- Zn₃InGaS₆ in R3m: DFT (PBEsol) (remark: without LO-TO splitting) top zone-centre optical mode 385 cm⁻¹